Formula & Case & Theory & Remark & Result \\
\hline
the reaction Ru(dmbd)(CO)3* → Ru(CO)3* + dmbd* on Ru(0001) precovered with 7.5 NH per nm² & 1.59 nm² cell, dmbd: 2,3-dimethylbutadiene & harmonic transition-state theory on r²SCAN+rVV10//rev-vdW-DF2 & the same calculation in rev-vdW-DF2 missed its lab check on clean surfaces' barriers; a lower path may have been missed; only an estimate, as no saddle converged; may be too fast, as any rise to the separated fragments isn't counted & log10 of the forward rate constant in s⁻¹ at 200 °C -0.3; log10 of the forward rate constant in s⁻¹ at 300 °C 2.4; log10 of the forward rate constant in s⁻¹ at 400 °C 4.3; log10(s$_r$) at 300 °C, with s$_r$ the reactive sticking coefficient without blocking by the layer 0.0 \\
acac_ad + HCOOH_ad → Hacac_ad + HCOO_ad on the (111) surface of Rh & Hacac: acetylacetone (enol), acac: acetylacetonate & harmonic transition-state theory on RPBE//rev-vdW-DF2 & - & log10 of the forward rate constant in site⁻¹ s⁻¹ at 200 °C and unit coverages 10.0; log10 of the forward rate constant in site⁻¹ s⁻¹ at 300 °C and unit coverages 10.4; log10 of the forward rate constant in site⁻¹ s⁻¹ at 400 °C and unit coverages 10.6; log10 of the reverse rate constant in s⁻¹ at 300 °C, per site at unit coverages 8.6 \\
the reaction MoCl4* + Si* → MoCl3* + SiCl* on Mo(321) & - & harmonic transition-state theory on r²SCAN+rVV10//rev-vdW-DF2 & the same calculation in rev-vdW-DF2 missed its lab check on barriers; close to its periodic image, so may depend on the cell's size; a reactant or product has no intact minimum & log10 of the forward rate constant in site⁻¹ s⁻¹ at 200 °C and unit coverages -4.3; log10 of the forward rate constant in site⁻¹ s⁻¹ at 300 °C and unit coverages -1.4; log10 of the forward rate constant in site⁻¹ s⁻¹ at 400 °C and unit coverages 0.7 \\
the reaction CO* → C* + O* on Si-terminated tetragonal MoSi2(112) & - & harmonic transition-state theory on r²SCAN+rVV10//rev-vdW-DF2 & the same calculation in rev-vdW-DF2 missed its lab check on barriers; the surface itself rearranges & log10 of the forward rate constant in s⁻¹ at 200 °C 5.6; log10 of the forward rate constant in s⁻¹ at 300 °C 6.7; log10 of the forward rate constant in s⁻¹ at 400 °C 7.5; log10 of the reverse rate constant in s⁻¹ at 300 °C, per site at unit coverages 1.1; log10 of the reactive uptake coefficient per gas-surface collision at T = 300 °C -3.4 \\
reaction Ir(acac)3* → Ir(acac)2* + acac* on Si-terminated IrSi(011) (axes b < a < c) & acac: acetylacetonate & harmonic transition-state theory on r²SCAN+rVV10//rev-vdW-DF2 & the same calculation in rev-vdW-DF2 missed its lab check on barriers; DFT didn't follow the whole path & log10 of the forward rate constant in s⁻¹ at 200 °C 1.6; log10 of the forward rate constant in s⁻¹ at 300 °C 3.6; log10 of the forward rate constant in s⁻¹ at 400 °C 5.0; log10 of the reverse rate constant in s⁻¹ at 300 °C, per site at unit coverages -29.6; log10 of the reactive uptake coefficient per gas-surface collision at T = 300 °C 0.0 \\